SOGGA11 predicts that an Ir_Ni center in Pd6NiCu [P4/mmm, no. 123] (1/4 substitution) (remark: doubtful: it includes the strain energy of another functional's geometry) has a substitutional energy of 0.53 eV.
HSE06 gives BaPt (11-20) [P63/mmc, no. 194] (7.5 Å thick film) (remark: doubtful: it includes the strain energy of another functional's geometry) a surface formation energy of 0.68 J/m^2.
r²SCAN gives WRh (110) [P4/mmm, no. 123] (11.6 Å thick film) a surface formation energy of 3.30 J/m^2.
HISS predicts that Sr2Zr3O8 (110) [C2/m, no. 12] (16.9 Å thick film) has an ionization potential (IP) of 7.18 eV.
AM05 predicts that a Bi_Pd center in Cu3Au-type PdCu3 (1/8 substitution) has an electronic density of states near the Fermi level (within about 0.4 eV) of 0.316 states/eV per atom.
PBEsol predicts that RuPt (11-20) [P-6m2, no. 187] (8.2 Å thick film) has an electronic density of states near the Fermi level (within about 0.2 eV) of 1.420 states/eV per atom.
PBEsol gives a Ni_Ta center in D022 TaAl3 (1/9 substitution) a substitutional energy of 0.92 eV.
HSE06 gives CuIn2AsTe2 (100) [I-4m2, no. 119] (4.4 Å thick film) a computed E_gap of 1.16 eV.
r2SCAN+D3(BJ)-ATM gives Hg3S2Se (010) [Cc, no. 9] (12.7 Å thick film) an EA of 4.99 eV.
optB86b-vdW gives BPSe4 [I-4, no. 82] a computed minimum direct energy gap of 1.611 eV.
PBEsol gives a neutral Vac_Ta center in TiTaCo2 [P4/mmm, no. 123] (supercell of 32 atoms) an electronic density of states near the Fermi level (within about 0.4 eV) of 1.038 states/eV per atom.
r²SCAN predicts that CaPdIn5 [P4/mmm] has a unit-cell parameter a of 4.704 Å and a c-axis length of 7.527 Å.
r²SCAN predicts that a neutral N vacancy (next to 2 Al and 2 Ga) in Ga3AlN2As2 [Pm] (32-atom cell, from the pure elements) has an energy of formation of 1.09 eV.
PBEsol gives a (001)-oriented film of Ti5MoMn6 (~12 Å slab cut parallel to {110} of the cubic parent structure, with Nb occupying the outermost Ti sites) a ⟨dNN⟩ of 2.518 Å, a thickness between the outermost atoms of 10.64 Å and a minimum distance d_min from a substitution site to any atom in the rest of the slab of 2.550 Å.
r²SCAN gives Zr3FeCu [C2/m, no. 12] a unit-cell parameter a of 8.966 Å, a b of 5.703 Å, a c-axis length of 8.305 Å, a theoretical density of 7.093 g/cm3, a ⟨dNN⟩ of 2.544 Å and a β (conventional cell) of 119.9 degrees.
vdW-DF-cx gives TiIr2Ga [P4/mmm, no. 123] an electronic density of states near the Fermi level (within about 0.4 eV) of 0.554 states/eV per atom.